Within r2SCANh, orthorhombic BeAg₂SnTe₄ in Ama2 is found to have a calculated minimum direct band gap of 0.660 eV.

Within HSE06, SnSiN2 in Ima2 is found to have a calculated minimum direct band gap of 2.236 eV.

Within mTASK, triclinic C₁₀H₅ClF₂As₂OS in P-1 is found to have a calculated minimum direct band gap of 2.584 eV.

Within GW (G₀W₀@PBEsol), triclinic C₁₀H₁₆N₂O₂ in P-1 (at 1.5 GPa) is found to have a calculated minimum direct band gap of 5.097 eV.

Within N12-SX, In4Ga2Te3Se3 in P3m1 is found to have a calculated minimum direct band gap of 1.050 eV.

Within HSE06, triclinic Ta₂In₂O₂BrCl₇ in P1 is found to have a calculated minimum direct band gap of 2.050 eV.

Within HSE06, orthorhombic La₃NbO₇ in Cmcm (+3.6% shear strain between [001] and [100]) is found to have a calculated minimum direct band gap of 4.588 eV, a strain-induced change in total energy of 5.601 meV/atom and a stress in shear of 3.334 GPa.

orthorhombic C₃H₅Br₅NNb in Pna2₁ (on the lattice of C3H5Cl5NNb) was studied in HSE06+D3(BJ), where its calculated minimum direct band gap equals 2.678 eV.